DFT results

1. gas-phase reaction Hf(CH3O)3Cp + Si(NH2)4 → Hf(CH3O)3(NH2) + Si(NH2)3(cyclo[CHCHCHCHCH]), second reactant: a molecular model of an amino group; surface modeled: silicon nitride: PBE0-D3(BJ)//ωB97X-D3(BJ) (remark: not checked against measurements; another of the model's groups binds in the highest saddle, which may lie too low) TS enthalpy at 298 K relative to separated reactants (singlet pathway, step 1 of 2) 78.4 kJ mol⁻¹
2. the gas-phase reaction Al(CH3CH(CH3)O)(CH3)2 + HOSiH2OSiH2OH → Al(OSiH2OSiH2OH)(CH3CH(CH3)O)(CH3) + CH4, path: direct proton transfer from the second OH; second reactant: a molecular model of a pair of neighbouring silanols; surface modeled: silica: PBE0-D3(BJ)//ωB97X-D3(BJ) (remark: not checked against measurements) TS enthalpy at 298 K relative to separated reactants (singlet pathway, step 1 of 2) -61.0 kJ mol⁻¹
3. gas-phase silylation Ir(acac)(CO)2 + SiH2Cl2 → Ir(SiHCl2)(CO)2 + Hacac, Hacac: acetylacetone (enol), acac: acetylacetonate: PBE0-D3(BJ)//ωB97X-D3(BJ) (remark: not checked against measurements) TS enthalpy at 298 K relative to separated reactants (singlet pathway, step 2 of 2) 82.9 kJ mol⁻¹
4. gas-phase oxidative addition MoCp2 + SiH4 → MoH(SiH3)Cp2: PBE0-D3(BJ)//ωB97X-D3(BJ) (remark: the same calculation in ωB97M-V missed its lab check on activation energies; part of the path wasn't followed, so the barrier may be higher) transition-state enthalpy at 298 K (relative to the separated reactants, triplet path) 29.5 kJ/mol
5. the gas-phase protolysis PtCl2(CO)2 + CH3CH(CH3)OH → Pt(CH3CH(CH3)O)Cl(CO)2 + HCl: r2SCAN-D4//ωB97X-D3(BJ) (remark: the same calculation in ωB97M-V missed its lab check on activation energies) TS enthalpy at 298 K relative to separated reactants (singlet pathway, step 1 of 2) 90.3 kJ mol⁻¹
6. gas-phase ligand exchange Mo(CH2CHCH2)Cp(CO)2 + Zn(C2H5)2 → Mo(C2H5)Cp(CO)2 + Zn(CH2CHCH2)(C2H5): PW6B95-D3(BJ)//ωB97X-D3(BJ) (remark: not checked against measurements) TS enthalpy at 298 K relative to separated reactants (singlet pathway, step 1 of 2) 110.7 kJ mol⁻¹
7. oxidative addition Pt(CH3)2(g) + SiH2Cl2(g) → Pt(SiH2Cl)(CH3)2Cl(g): r2SCAN-D4//ωB97X-D3(BJ) (remark: the same calculation in ωB97M-V missed its lab check on activation energies) TS enthalpy at 298 K relative to separated reactants (singlet pathway, step 2 of 2) -70.5 kJ mol⁻¹
8. gas-phase ligand exchange Cu(Me-amd) + Al(CH3)3 → Cu(CH3) + Al(Me-amd)(CH3)2, Me-amd: N,N'-dimethylacetamidinate: ωB97M-V//ωB97X-D3(BJ) (remark: not checked against measurements) TS enthalpy at 298 K relative to separated reactants (singlet pathway, step 2 of 2) -202.0 kJ mol⁻¹